Calculations on HfCl4 adsorbed on a full inhibitor layer of 1-hexene (bound by BuCHCH2 → C6H11* + ½ H2; 3.4 per nm²), less one molecule per cell, on W (110), bare (surface cell area 1.48 nm², p = 10 Pa) with transition-state theory on optB88-vdW//r²SCAN+rVV10 (remark: not checked against measurements; it binds more strongly between the inhibitors; rates may be too high at low temperature; with estimated vibrations) yield a log10 of the equilibrium fractional coverage by the intact molecule, ignoring reactions (250 °C) of -6.1.